Simulation summary

formula, space group, case, method, remark, energy of formation [eV]
Pd4ZrMg3, P4/mmm, "neutral Mg vacancy defect (VMg) (8-fold site), 32-atom supercell, referenced to the pure elements", r2SCAN, -, 2.30
WAlN2, P3m1, "neutral N interstitial, 32-atom cell, from the pure elements", HSE06, doubtful: it includes the strain energy of another functional's geometry, 0.87
CoRuBaO5, C2/c, "neutral Ba vacancy defect (VBa), 32-atom supercell, referenced to the pure elements", PBEsol, doubtful, 6.86
Sn5InAu3Ni3, P3m1, "neutral Au vacancy defect (VAu) (site 1 of 3), 36-atom supercell, referenced to the pure elements", rev-vdW-DF2, doubtful: it includes the strain energy of another functional's geometry, 1.10
Si3CGe2, C2221, "neutral C-on-Si antisite (next to 1 C), 24-atom cell, from the pure elements", r2SCAN, -, 2.61
Al5Ag4, C2/m, "neutral Ag vacancy defect (VAg) (next to 4 Ag and 8 Al), 27-atom supercell, Ag-rich conditions", PET-OMat-S (machine-learned potential), -, 0.69
cesium strontium trifluoride (CsSrF3), P4/mbm, "neutral Cs self-interstitial (Cs(i)), 30-atom supercell, referenced to the pure elements", SevenNet-l3i5 (machine-learned potential), -, 0.98
AmRbCO5, P6_3/mmc, "neutral O vacancy defect (VO) (3-fold site), 48-atom supercell, referenced to the pure elements", PBEsol, -, 4.55